Computed values

compound & symmetry & system & theory & remark & result \\
\hline
Fe1 Mg2 O6 Ru1 & R3 & - & DFT-PBEsol & doubtful & calculated energy gap between occupied and unoccupied states 0.167 eV \\
CaWO₄ (calcium wolframate) & I4₁/a & W-site Fe (Fe_{W}), 25% Fe-doped & DFT-HSE06 & - & calculated energy gap between occupied and unoccupied states 3.486 eV; net spin magnetic moment per cell 2 Bohr magnetons; maximum spin magnetic moment on a single atom 1.521 Bohr magnetons \\
Cd6 S1 Se1 Te4 & P3m1 & Te-site P (P_{Te}) (site 3 of 4), sublattice concentration 1/12 & DFT-HSE06 & - & calculated energy gap between occupied and unoccupied states 0.000 eV \\
Ag8 Ca3 & Im3̄m & Ca-site Sr (Sr_{Ca}), 16.7% Sr-doped & DFT-HSE06 & - & calculated energy gap between occupied and unoccupied states 0.000 eV \\
chalcopyrite ZnGeAs2 & I-42d & Ni substituting for Zn, 25% Ni & SG4 & - & calculated energy gap between occupied and unoccupied states 0.000 eV \\
As1 In5 P1 Sb3 & Imm2 & neutral missing In atom (V_{In}) (site 3 of 5), supercell of 30 atoms & SG4 & - & calculated energy gap between occupied and unoccupied states 0.000 eV \\
SiSb4Te7 & P-3m1 & In substituting for Si, 1 in 4 & rVV10 & - & calculated energy gap between occupied and unoccupied states 0.000 eV \\
CaSb15Te12 & R3m & - & DFT-HSE06 & - & calculated energy gap between occupied and unoccupied states 0.000 eV \\
In1 Si1 Te3 & P3̄1m & Si-site Cd (Cd_{Si}), sublattice concentration 1/6 & DFT (LDA) & - & calculated energy gap between occupied and unoccupied states 0.000 eV \\
Ge12 Si1 Sn1 & R3m & - & DFT-HSE06 & - & calculated energy gap between occupied and unoccupied states 0.165 eV \\
Ac3 I1 O4 & P4/mmm & neutral missing I atom (V_{I}), supercell of 32 atoms & DFT-HSE06 & - & calculated energy gap between occupied and unoccupied states 0.000 eV \\
BaCaAu2Sb2 & P-3m1 & neutral Au vacancy, 24-atom cell & DFT-HSE06 & - & calculated energy gap between occupied and unoccupied states 0.000 eV \\
ordered Sn₀.₁Ge₀.₂Si₀.₇ & Imm2 & neutral missing Ge atom (V_{Ge}) (next to 2 Si and 2 Sn), supercell of 50 atoms & GFN1-xTB (tight binding) & - & calculated energy gap between occupied and unoccupied states 0.000 eV \\
Ge13Si & R3 & neutral Ge vacancy (site 5 of 5), 42-atom cell & DFT-PBEsol & - & calculated energy gap between occupied and unoccupied states 0.000 eV \\
stannite Cu2CdSnSe4 & I-42m & Nb substituting for Cu, 1 in 8 & r²SCANh & doubtful: the moment doesn't fit the electron count, so bands are partly filled on this k-mesh & calculated energy gap between occupied and unoccupied states 0.000 eV; net spin magnetic moment per cell 0.750 Bohr magnetons; maximum spin magnetic moment on a single atom 0.915 Bohr magnetons \\
As4 In2 Sn1 Zn1 & I4̄2m & - & DFT (LDA) & - & calculated energy gap between occupied and unoccupied states 0.000 eV \\
Hg7 Se2 Te5 & Cm & - & HSE12 & - & calculated energy gap between occupied and unoccupied states 0.090 eV \\
ordered MoS₀.₂₅Te₁.₇₅ & P1 & neutral missing Mo atom (V_{Mo}) (site 4 of 4), supercell of 24 atoms & optB88-vdW & - & calculated energy gap between occupied and unoccupied states 0.000 eV \\
Pt3 S3 Se5 Ti1 & Cm & - & vdW-DF & - & calculated energy gap between occupied and unoccupied states 0.144 eV \\
Ge1 S1 Se3 Sn1 & P3m1 & neutral missing Se atom (V_{Se}) (site 1 of 6), supercell of 36 atoms & DFT (LDA) & - & calculated energy gap between occupied and unoccupied states 0.030 eV \\
Cl6 H1 Os1 & C2/m & Os-site Ir (Ir_{Os}), sublattice concentration 1/4 & SCAN+rVV10 & - & calculated energy gap between occupied and unoccupied states 0.130 eV \\
Ag1 F11 Fe1 Zr2 & C2/m & Zr-site Sc (Sc_{Zr}), sublattice concentration 1/4 & MN15 & - & calculated energy gap between occupied and unoccupied states 0.000 eV; net spin magnetic moment per cell 9 Bohr magnetons; maximum spin magnetic moment on a single atom 4.121 Bohr magnetons \\
ordered In₀.₇₅Al₀.₂₅As & P4̄m2 & neutral In antisite on the As site (In_{As}) (next to 2 Al and 2 In), supercell of 32 atoms & DFT-r2SCAN & - & calculated energy gap between occupied and unoccupied states 0.000 eV \\
As2 In8 P5 Sb1 & Amm2 & As-site Se (Se_{As}) (site 2 of 2), 25% Se-doped & DFT (LDA) & - & calculated energy gap between occupied and unoccupied states 0.000 eV \\